Q: What does r2SCAN+rVV10 give for a single Al adatom on Al(111) with 25% of the surface-layer atoms replaced by Ni (remark: this method missed its lab check on metal adatoms; a lower site may have been missed; the clean slab's structure differs between functionals; the added element's arrangement is assumed; one such structure, met by chance)?
A: The adsorption energy from the free atom, once it has entered or rearranged the surface is -5.026 eV.